{"formula": "BiZr2O2", "sg": "I4/mmm, No. 139", "xc": "r²SCAN", "formation energy [eV/atom]": -2.37}
{"formula": "Mg3W4(OH)S8Cl5", "sg": "P3, No. 143", "xc": "r²SCAN", "formation energy [eV/atom]": -1.44}
{"formula": "LiCuMgSiS4", "sg": "P21, No. 4", "xc": "r²SCAN", "formation energy [eV/atom]": -1.09}
{"formula": "YCo", "sg": "P63/mmc, No. 194", "xc": "r²SCAN", "formation energy [eV/atom]": -0.12}
{"formula": "BaGd4Si3O13", "sg": "P63, No. 173", "xc": "r²SCAN", "formation energy [eV/atom]": -3.49}
{"formula": "Li2Sr3B26", "sg": "Pbam, No. 55", "xc": "r²SCAN", "formation energy [eV/atom]": -0.39}
{"formula": "Lu2Cr2WO12", "sg": "Fddd, No. 70", "xc": "r²SCAN", "formation energy [eV/atom]": -2.57}
{"formula": "LiTl5Ag4S10", "sg": "I-4, No. 82", "xc": "r2SCAN+rVV10", "formation energy [eV/atom]": -0.31}
{"formula": "wurtzite ZnTe", "sg": "P63mc", "measured": "ZnTe (F-43m): formation enthalpy -28.1 kcal/mol, or -0.609 eV/atom (298 K)", "xc": "r²SCAN", "formation energy [eV/atom]": -0.56}
{"formula": "Ti2Ta2C3", "sg": "C2/m, No. 12", "xc": "r²SCAN", "formation energy [eV/atom]": -0.86}
{"formula": "YCu3O4", "sg": "Pm-3n, No. 223", "xc": "r²SCAN", "formation energy [eV/atom]": -1.62}
{"formula": "La2CuTe", "sg": "R-3m, No. 166", "xc": "r²SCAN", "formation energy [eV/atom]": -0.87}
{"formula": "Ag16PbMg7Ge8Se32", "sg": "P1, No. 1", "xc": "HSEsol", "formation energy [eV/atom]": -0.52}
{"formula": "TlPbHgIn5(OH)16F8", "sg": "P-1, No. 2", "xc": "HSE06+D3", "formation energy [eV/atom]": -1.43}
{"formula": "Ba7LaZn4W4O24", "sg": "P-43m, No. 215", "xc": "r²SCAN", "formation energy [eV/atom]": -2.70}
{"formula": "Os2Ga5Si", "sg": "Fmmm, No. 69", "xc": "r²SCAN", "formation energy [eV/atom]": -0.03}
{"formula": "CsHf8Ta8C8P4Se8", "sg": "P-6m2, No. 187", "xc": "r²SCAN", "formation energy [eV/atom]": -1.10}
{"formula": "Nb4Ni3Ge7", "sg": "F222, No. 22", "xc": "r²SCAN", "formation energy [eV/atom]": -0.33}
{"formula": "Be2NiMnAl2O8", "sg": "P21/m, No. 11", "xc": "r2SCAN+U", "formation energy [eV/atom]": -2.66}
{"formula": "Co12Ni9Te4", "sg": "Pmm2", "xc": "r²SCAN", "formation energy [eV/atom]": -0.03}
{"formula": "Ba2CuTa3O10", "sg": "P4/mmm, No. 123", "xc": "r²SCAN", "formation energy [eV/atom]": -2.95}
{"formula": "RbLiHfO3", "sg": "C2/c, No. 15", "xc": "r²SCAN", "formation energy [eV/atom]": -2.79}
{"formula": "Co2Al2Te5", "sg": "P63/mmc, No. 194", "xc": "r2SCAN+rVV10", "formation energy [eV/atom]": -0.27}
{"formula": "Ba2Gd2Co6Si6I", "sg": "I4/mmm, No. 139", "xc": "r²SCAN", "formation energy [eV/atom]": -0.74}